Calculated properties

Boltzmann equation in r²SCAN+U predicts that MoO(PO4) (Cc) (remark: without scattering by spins) has a ratio of κ_ph along the most conductive direction to that along the least conductive (300 K, Boltzmann equation, r²SCAN+U) of 2.21, a lattice thermal conductivity along the least conductive direction at room temperature (BTE, r2SCAN+U) of 3.30 W m-1 K-1 and an average κ_lat (r2SCAN+U, 300 K) of 5.10 W m-1 K-1.
Boltzmann equation in r²SCAN+U gives V₄MnNiO₁₂ (C2) (remark: without scattering by spins) a ratio of κ_ph along the most conductive direction to that along the least conductive (300 K, Boltzmann equation, r²SCAN+U) of 1.83, a lattice thermal conductivity along the least conductive direction at room temperature (BTE, r2SCAN+U) of 2.05 W m-1 K-1 and an average κ_lat (r2SCAN+U, 300 K) of 2.69 W m-1 K-1.
Boltzmann equation in r²SCAN+U gives Cu₂Ag₂O₃ (I4₁/amd) (remark: without scattering by spins) a ratio of κ_ph along the most conductive direction to that along the least conductive (300 K, Boltzmann equation, r²SCAN+U) of 1.31, a lattice thermal conductivity along the least conductive direction at room temperature (BTE, r2SCAN+U) of 4.92 W m-1 K-1 and an average κ_lat (r2SCAN+U, 300 K) of 5.93 W m-1 K-1.
Boltzmann equation in r²SCAN+U predicts that FeCu₂O₄ (Imma) (remark: without scattering by spins) has a ratio of κ_ph along the most conductive direction to that along the least conductive (300 K, Boltzmann equation, r²SCAN+U) of 1.18, a lattice thermal conductivity along the least conductive direction at room temperature (BTE, r2SCAN+U) of 5.27 W m-1 K-1 and an average κ_lat (r2SCAN+U, 300 K) of 5.63 W m-1 K-1.